First-principles data

At the vdW-DF level, Rh12Ir3Fe [#123] shows a N(E) within ~0.4 eV of E_F of 1.253 states/eV per atom, a spin polarisation of the electronic states near the Fermi level of 3.11 % and a largest on-site spin moment of 2.987 Bohr magnetons.
According to PBEsol, a Ni2PtRh(110) slab [#99] (t_film = 3.8 Å) (remark: doubtful) has a total magnetic moment per atom of 0.62 Bohr magnetons per atom.
At the PET-OMat-S (machine-learned potential) level, an Al3V2(001) slab [#213] (t_film = 11.6 Å) shows a surface energy σ of 1.74 J m⁻².
At the PET-OMat-S (machine-learned potential) level, the (101) surface of Sc8InS4 [I4/m] (3.4 Å film) shows a surface energy σ of 1.07 J m⁻².
According to PBEsol, In2TlRbICl3 [#6] (remark: doubtful) has a reciprocal of the direction-averaged inverse hole effective mass of 0.471 mₑ.
According to r2SCAN, a tetragonal YSF(100) slab (t_film = 9.3 Å) has a computed band gap of 2.43 eV.
According to PBEsol, neutral B_P in B5N3P2 [#44] (70-site supercell, all Δμ = 0 relative to the elemental phases) (remark: doubtful: the cell isn't fully relaxed) has a formation energy of 0.33 eV.
At the optPBE-vdW level, Pd5Eu [#65] shows a N(E) within ~0.4 eV of E_F of 2.082 states/eV per atom, a spin polarisation of the electronic states near the Fermi level of 63.07 % and a largest on-site spin moment of 6.425 Bohr magnetons.
At the HSE06 level, C_B in Pt7Ba3B2 [#12] (site fraction 1/6) shows a substitutional energy of 2.30 eV.
According to BLYP, a sheet of CuGeO3 has a valence band maximum below the vacuum level of 6.07 eV.
At the r2SCAN level, P substituting for Te in Y2TeS [R3m] (1 in 13) shows a substitutional energy of 0.06 eV.
At the SevenNet-0 (machine-learned potential) level, a Pd3RuSc4(110) slab [#123] (t_film = 4.5 Å) shows a surface energy σ of 1.08 J m⁻².
At the HSE06 level, the (010) surface of MgHgS2 [Pmc21] (7.0 Å film) shows a computed band gap of 2.71 eV.
According to HISS, an InKO2(11-20) slab [#194] (t_film = 5.0 Å) has a valence band maximum below the vacuum level of 5.66 eV.
According to HSE06, the (010) surface of Cs2PbZn2S4 [C2/m] (8.1 Å film) has an electron affinity χ of 1.97 eV.
According to HISS, an InCo2Y(001) slab [#51] (t_film = 14.1 Å) (remark: doubtful: it includes the strain energy of another functional's geometry) has a surface energy σ of 1.09 J m⁻².
At the r2SCAN+SOC level, the (110) surface of HfTiAuCu [P4mm] (4.6 Å film) (remark: doubtful: it includes the strain energy of another functional's geometry) shows a surface energy σ of 1.77 J m⁻².
According to HSE06, Ni2Co2Pt4Mn [#71] has a computed band gap of 0.00 eV.
According to r2SCAN+rVV10, a FeLaSi3(100) slab [#107] (t_film = 6.2 Å) has a N(E) within ~0.2 eV of E_F of 0.684 states/eV per atom.
According to PBEsol, Al2ZnY8 [#12] has a minimum optical phonon frequency ω_min at the Γ point (imaginary modes negative) of 36.64 1/cm.
According to HSE06, the (100) surface of ScZrTiAl [P4/nmm] (4.2 Å film) has a computed band gap of 0.00 eV.
According to r2SCAN, a GaNiPdSc(110) slab [#216] (t_film = 8.7 Å) has a surface energy σ of 1.33 J m⁻².
At the r2SCAN+rVV10 level, a two-dimensional (2D) nanosheet of PbLa2I2 [#164] (1L) shows an electron affinity χ of 4.03 eV.
According to SevenNet-l3i5 (machine-learned potential), Ni_Hf in 1T-HfTe2 (site fraction 1/9) (remark: doubtful: it includes the strain energy of another functional's geometry) has a substitutional energy of 2.47 eV.
At the r2SCAN level, Cu substituting for Pt (8-fold site) in LaPt4Ga6 [P-6m2] (1 in 12) shows a lattice constant a of 7.349 Å, a c-axis length of 4.052 Å, an average distance from the dopant site to its 8 nearest neighbors of 2.626 Å and a lattice volume change on a per-atom basis of -0.409 %.
According to RPA@r2SCAN, PtCaO3 [#182] has a ΔE_f of -1.65 eV per atom.
According to optB86b-vdW, GaMg3 [#221] has a computed band gap of 0.00 eV.
According to HSE06, Ni2Pt4Co3 [#12] has a computed band gap of 0.00 eV.
At the HSE06 level, neutral Sc_Pd in Pd2TiSc [#123] (32 atoms/cell) shows a N(E) within ~0.4 eV of E_F of 0.765 states/eV per atom.
At the rVV10 level, a two-dimensional (2D) nanosheet of Bi2Te3 [#160] (1L) shows a m_e* of 0.08 mₑ.
According to PBEsol, a Cu3Ni(110) slab [#123] (t_film = 8.8 Å) has a WF of 4.85 eV.
According to r2SCAN, an Al2CaTe4(100) slab [#97] (t_film = 12.0 Å) has an electron affinity χ of 3.79 eV.